DFT results

MgFe3B4 (space group Cmcm) / r2SCAN meta-GGA / states at the Fermi level per eV per atom of its element (Fe 3d) 0.56 / states at the Fermi level per eV per atom of its element (B 2p) 0.080
YPd₇Ge₂ (space group I4/mmm) / r2SCAN meta-GGA / states at the Fermi level per eV per atom of its element (Y 4d) 0.26 / states at the Fermi level per eV per atom of its element (Pd 4d) 0.14 / states at the Fermi level per eV per atom of its element (Ge 4s) 0.078 / states at the Fermi level per eV per atom of its element (Ge 4p) 0.34
Ti₅BBi₃ (space group P6₃/mcm) / r2SCAN meta-GGA / states at the Fermi level per eV per atom of its element (Ti 3d) 0.58 / states at the Fermi level per eV per atom of its element (B 2p) 0.070 / states at the Fermi level per eV per atom of its element (Bi 6s) 0.006 / states at the Fermi level per eV per atom of its element (Bi 6p) 0.037
BaSrRh2In4 (space group Amm2) / r2SCAN meta-GGA / states at the Fermi level per eV per atom of its element (Ba 5d) 0.33 / states at the Fermi level per eV per atom of its element (Sr 4d) 0.28 / states at the Fermi level per eV per atom of its element (Rh 4d) 0.45 / states at the Fermi level per eV per atom of its element (In 5s) 0.046 / states at the Fermi level per eV per atom of its element (In 5p) 0.42
HfTaC2 (space group R-3m) / r2SCAN meta-GGA / states at the Fermi level per eV per atom of its element (Hf 5d) 0.25 / states at the Fermi level per eV per atom of its element (Ta 5d) 0.48 / states at the Fermi level per eV per atom of its element (C 2p) 0.15
Fe2Co3 (space group I4/mmm) / r2SCAN meta-GGA / states at the Fermi level per eV per atom of its element (Fe 3d) 0.19 / states at the Fermi level per eV per atom of its element (Co 3d) 0.43
Y₂Sc₃Pt₂ (space group C2/m) / r2SCAN meta-GGA / states at the Fermi level per eV per atom of its element (Y 4d) 1.32 / states at the Fermi level per eV per atom of its element (Sc 3d) 0.91 / states at the Fermi level per eV per atom of its element (Pt 5d) 0.13
YAgIn (space group P6̄2m) / r2SCAN meta-GGA / states at the Fermi level per eV per atom of its element (Y 4d) 0.63 / states at the Fermi level per eV per atom of its element (Ag 4d) 0.040 / states at the Fermi level per eV per atom of its element (In 5s) 0.023 / states at the Fermi level per eV per atom of its element (In 5p) 0.30